Computed values

Within PBE+U, RbMn2F5 [Imma] is found to have a lattice constant a of 6.480 Å, a b-axis lattice constant of 7.771 Å and a cell length c of 11.24 Å.